| crystal | case | theory | remark | result |
|---|---|---|---|---|
| reduced-density amorphous InGaZnO4 (ρ = 4.75 g cm⁻³) | O atom (bonded to 2 Ga and 1 Zn; to 1 In, 2 Ga and 1 Zn without the defect; 2.67 Å from the defect) at interstitial H (charge -1; as a hydroxyl; nearest metals Zn at 2.6 Å, In at 2.7 Å, Ga at 2.7 Å, Zn at 2.8 Å and Ga at 2.9 Å) | DFT (r2SCAN) | such values missed their lab check; a learned potential made the glass; metals trap two of the electrons, and in HSE06 such forms are almost never as stable as charge +1; includes a lasting rearrangement of the glass | ¹⁷O QCC (C_Q) 3.44 MHz; asymmetry parameter of the nuclear quadrupole interaction 0.84 |
| a-InGaO (In:Ga = 2:1) | O atom (bonded to 4 In; 3.51 Å from the defect) at an O vacancy (charge 0; the missing O was bonded to 2 In and 1 Ga; nearest metals In at 1.7 Å, In at 1.7 Å, Ga at 2.6 Å, Ga at 3.1 Å and Ga at 3.3 Å) | DFT (r2SCAN) | such values missed their lab check; a learned potential made the glass; it may ionize in a larger cell | ¹⁷O QCC (C_Q) -2.15 MHz; asymmetry parameter of the nuclear quadrupole interaction 0.30 |
| amorphous In-Ga oxide (In:Ga = 3:1) | O atom (bonded to 3 In and 1 Ga; 3.43 Å from the defect) at interstitial H (charge -1; as H on metal; nearest metals Ga at 1.7 Å, In at 1.7 Å, Ga at 2.6 Å, In at 2.9 Å and In at 3.4 Å) | HSE06 on r2SCAN geometries | such values missed their lab check; a learned potential made the glass; usually not the lowest form at this charge; includes a lasting rearrangement of the glass | ¹⁷O QCC (C_Q) 2.44 MHz |
| a-InZnO (In:Zn = 2:1) | O atom (bonded to 3 In; 3.94 Å from the defect) at an O vacancy holding one H (charge -1; as H on metal; the missing O was bonded to 3 In; nearest metals In at 2.0 Å, In at 2.0 Å, In at 2.2 Å, In at 3.3 Å and In at 3.8 Å) | DFT (r2SCAN) | such values missed their lab check; a learned potential made the glass; the structure isn't a minimum in HSE06; it may ionize in a larger cell; metals trap two of the electrons, and in HSE06 such forms are almost never as stable as charge +1; includes a lasting rearrangement of the glass | ¹⁷O QCC (C_Q) 4.54 MHz; asymmetry parameter of the nuclear quadrupole interaction 0.48 |
| a-GaZnO (Ga:Zn = 1:5) | O atom (bonded to 5 Zn; 3.92 Å from the defect) at an O vacancy holding one H (charge +1; as H on metal; the missing O was bonded to 4 Zn; nearest metals Zn at 1.7 Å, Zn at 2.1 Å, Zn at 2.8 Å, Zn at 3.2 Å and Zn at 3.6 Å) | DFT (r2SCAN) | such values missed their lab check; a learned potential made the glass; includes a lasting rearrangement of the glass; the sign means little, as η is near 1 | ¹⁷O QCC (C_Q) 1.57 MHz; asymmetry parameter of the nuclear quadrupole interaction 0.90 |
| glassy Ga2O3 | O atom (bonded to 4 Ga; 3.38 Å from the defect) at interstitial H (charge -1; as a hydroxyl; nearest metals Ga at 2.4 Å, Ga at 2.4 Å, Ga at 2.5 Å, Ga at 2.8 Å and Ga at 3.2 Å) | HSE06 on r2SCAN geometries | such values missed their lab check; a learned potential made the glass; metals trap two of the electrons, and in HSE06 such forms are almost never as stable as charge +1; includes a lasting rearrangement of the glass | ¹⁷O QCC (C_Q) -3.07 MHz |
| In-Ga-Zn oxide (amorphous, 1:3:2 metal atomic ratio) | O atom (bonded to 1 In and 2 Ga; 2.69 Å from the defect) at interstitial H (charge -1; as a hydroxyl; nearest metals Zn at 2.5 Å, In at 2.7 Å, Ga at 2.8 Å, In at 2.8 Å and In at 3.0 Å) | HSE06 on r2SCAN geometries | such values missed their lab check; a learned potential made the glass; metals trap two of the electrons, and in HSE06 such forms are almost never as stable as charge +1; includes a lasting rearrangement of the glass | ¹⁷O QCC (C_Q) 4.38 MHz |
| In-Ga-Zn oxide (amorphous, 3:1:2 metal atomic ratio) | O atom (bonded to 2 In and 1 Zn; 3.22 Å from the defect) at an O vacancy (charge 0; the missing O was bonded to 1 In, 1 Ga and 2 Zn; nearest metals Ga at 1.7 Å, Zn at 1.8 Å, Zn at 1.9 Å, In at 2.6 Å and Ga at 3.3 Å) | LAK on r2SCAN geometries | such values missed their lab check; a learned potential made the glass | ¹⁷O QCC (C_Q) 4.20 MHz |
| In-Ga-Zn oxide (amorphous, 3:1:1 metal atomic ratio) | O atom (bonded to 2 In and 1 Ga; 2.62 Å from the defect) at interstitial H (charge -1; as H on metal; nearest metals In at 1.8 Å, In at 2.2 Å, Ga at 2.6 Å, In at 2.8 Å and In at 3.4 Å) | LAK on r2SCAN geometries | such values missed their lab check; a learned potential made the glass; usually not the lowest form at this charge; includes a lasting rearrangement of the glass | ¹⁷O QCC (C_Q) 5.07 MHz |
| In-Ga-Zn oxide (amorphous, 2:1:1 metal atomic ratio) | O atom (bonded to 2 Ga and 1 Zn at 1.86 to 1.95 Å), quenched structure 4, no defects | HSE06 on r2SCAN geometries | such values missed their lab check; a learned potential made the glass | ¹⁷O QCC (C_Q) 4.58 MHz |
| amorphous In-Zn oxide (In:Zn = 1:1) | O atom (bonded to 3 In and 1 Zn at 1.98 to 2.28 Å), defect-free, quenched sample 1 | r2SCAN with semicore states | such values missed their lab check; a learned potential made the glass | ¹⁷O QCC (C_Q) 1.78 MHz |
| In-Ga-Zn oxide (amorphous, 2:2:1 metal atomic ratio) | O atom (bonded to 1 Ga and 3 Zn; 3.99 Å from the defect) at interstitial H (charge +1; as a hydroxyl; nearest metals Ga at 2.5 Å, Zn at 2.6 Å, In at 2.8 Å, In at 2.8 Å and In at 3.0 Å) | LAK on r2SCAN geometries | such values missed their lab check; a learned potential made the glass | ¹⁷O QCC (C_Q) -1.90 MHz |
| In-Ga-Zn oxide (amorphous, 5:1:6 metal atomic ratio) | O atom (bonded to 2 In and 2 Zn; 3.06 Å from the defect) at interstitial H (charge -1; as a hydroxyl; nearest metals Zn at 2.5 Å, In at 2.6 Å, In at 2.6 Å, Ga at 2.7 Å and Zn at 2.9 Å) | LAK on r2SCAN geometries | such values missed their lab check; a learned potential made the glass; it may ionize in a larger cell; metals trap two of the electrons, and in HSE06 such forms are almost never as stable as charge +1 | ¹⁷O QCC (C_Q) 3.72 MHz |
| In-Ga-Zn oxide (amorphous, 10:1:1 metal atomic ratio) | O atom (bonded to 2 Ga and 1 Zn; 3.29 Å from the defect) at an O vacancy holding two H (charge +2; as one H on metal and a hydroxyl; the missing O was bonded to 2 In, 1 Ga and 1 Zn; nearest metals In at 2.1 Å, Zn at 2.2 Å, In at 2.2 Å, Ga at 2.4 Å and Ga at 3.7 Å) | DFT (r2SCAN) | such values missed their lab check; a learned potential made the glass | ¹⁷O QCC (C_Q) 4.36 MHz; asymmetry parameter of the nuclear quadrupole interaction 0.25 |
| In-Ga-Zn oxide (amorphous, 2:1:2 metal atomic ratio) | O atom (bonded to 3 In and 1 Zn; 3.25 Å from the defect) at an O vacancy (charge +2; the missing O was bonded to 2 In and 2 Zn; nearest metals In at 2.4 Å, Zn at 2.7 Å, In at 2.8 Å, Zn at 3.2 Å and In at 3.6 Å) | DFT (r2SCAN) | such values missed their lab check; a learned potential made the glass; includes a lasting rearrangement of the glass; the sign means little, as η is near 1 | ¹⁷O QCC (C_Q) -3.51 MHz; asymmetry parameter of the nuclear quadrupole interaction 0.92 |
| amorphous In-Ga-Zn oxide (In:Ga:Zn = 1:3:6) | O atom (bonded to 2 In and 1 Zn; 3.04 Å from the defect) at an O vacancy holding one H (charge -1; as H on metal; the missing O was bonded to 2 Ga and 2 Zn; nearest metals Ga at 1.3 Å, Zn at 1.8 Å, Zn at 2.0 Å, Zn at 3.1 Å and Ga at 3.6 Å) | LAK on r2SCAN geometries | such values missed their lab check; a learned potential made the glass; metals trap two of the electrons, and in HSE06 such forms are almost never as stable as charge +1; includes a lasting rearrangement of the glass | ¹⁷O QCC (C_Q) -3.80 MHz |
| In-Ga-Zn oxide (amorphous, 2:3:1 metal atomic ratio) | O atom (bonded to 2 In and 2 Ga at 1.84 to 2.53 Å), quenched structure 1, no defects | LAK on r2SCAN geometries | such values missed their lab check; a learned potential made the glass | ¹⁷O QCC (C_Q) 3.74 MHz |
| In-Ga-Zn oxide (amorphous, 4:2:3 metal atomic ratio) | O atom (bonded to 3 In and 1 Ga; 3.02 Å from the defect) at interstitial H (charge -1; as a hydroxyl; nearest metals Zn at 2.5 Å, In at 2.5 Å, In at 2.5 Å, In at 2.7 Å and Zn at 2.9 Å) | DFT (r2SCAN) | such values missed their lab check; a learned potential made the glass; it may ionize in a larger cell; metals trap two of the electrons, and in HSE06 such forms are almost never as stable as charge +1 | ¹⁷O QCC (C_Q) 2.16 MHz; asymmetry parameter of the nuclear quadrupole interaction 0.56 |
| a-InZnO (In:Zn = 1:3) | O atom (bonded to 3 In and 1 Zn; 2.53 Å from the defect) at an O vacancy (charge +2; the missing O was bonded to 2 In and 1 Zn; nearest metals In at 2.3 Å, Zn at 2.3 Å, In at 2.7 Å, Zn at 2.8 Å and Zn at 2.9 Å) | HSE06 on r2SCAN geometries | such values missed their lab check; a learned potential made the glass | ¹⁷O QCC (C_Q) 2.04 MHz |
| a-InGaO (In:Ga = 1:5) | O atom (neighbours Ga at 1.83 Å (which has 4 O), Ga at 1.90 Å (4 O), Ga at 2.01 Å (4 O); 2.27 Å from the defect) at an O vacancy holding one H (charge +1; as H on metal; the missing O was bonded to 3 Ga; nearest metals Ga at 1.8 Å, Ga at 1.8 Å, Ga at 2.2 Å, Ga at 3.5 Å and Ga at 3.9 Å) | DFT (r2SCAN) | such values missed their lab check; a learned potential made the glass | ¹⁷O QCC (C_Q) 5.46 MHz; asymmetry parameter of the nuclear quadrupole interaction 0.61 |
| amorphous In2O3 | O atom (bonded to 3 In at 2.07 to 2.09 Å), defect-free, quenched sample 2 | r2SCAN with semicore states | such values missed their lab check; a learned potential made the glass | ¹⁷O QCC (C_Q) 3.95 MHz |